DFT results

Q: What does r2SCAN give for V4MoGe3 (space group I4/mcm)?
A: The DOS within ~0.4 eV of EF is 0.675 states/eV per atom, the G_VRH is 113.1 GPa, the E_Hill is 284.6 GPa, the C11 is 397.0 GPa, the C12 is 111.7 GPa and the C13 is 101.8 GPa.

Task: estimate the r2SCAN result for CoW2Ta3 (space group Cmmm) (in the Ta3W2Mo lattice).
Answer: net magnetization 0.21 Bohr magnetons per atom